| compound | symmetry | case | theory | result |
|---|---|---|---|---|
| Hf₂IrSi₂ | C2/m, No. 12 | P = 2 GPa | DFT-r2SCAN | volume 16.2 Å³ per atom |
| In₃Al₃P₂As₄ | P3m1, No. 156 | - | DFT-r2SCAN | onset of strong absorption (10 per μm) 2.452 eV; reflectance at 589 nm 31.62 %; refractive index at 589 nm 3.557; extinction coefficient at 589 nm 0.203; refractive index at 193 nm 1.360; extinction coefficient at 193 nm 2.605 |